| Formula | Space group | Case | Method | Remark | Result |
|---|---|---|---|---|---|
| Ba2MgIrO6 | Fm-3m | at 10 GPa | PBE | not the ground state; doubtful: the run may have ended in a false, metastable or unconverged electronic or spin state | density of states within about 0.2 eV of the Fermi energy 0.801 states/eV per atom; largest local magnetic moment (spin contribution) 0.000 Bohr magnetons |
| triclinic WMoTeSe3 | P1 | - | r2SCAN+rVV10 | - | hole effective mass (harmonic mean over directions) 1.018 m_0 |